Simulation summary

Compound, Case, Functional, Calculated widest gap near the Fermi level [eV], Calculated gap between filled and empty levels [eV]
Bi3SbSeSTe4, "neutral Sb-on-Bi antisite (next to 1 Se and 5 Te) in a sheet, 20-atom cell", DFT-HSE06, 1.231, 1.231